- Ba$_4$Mn$_3$NiAs$_4$N$_2$ [P1, no. 1]: r2SCAN (remark: doubtful: the cell and its end members may not have kept one structure) energy relative to the composition-weighted average of Ba$_2$Ni$_2$As$_2$N and Ba$_2$Mn$_2$As$_2$N in their C2/m forms -223.4 meV atom⁻¹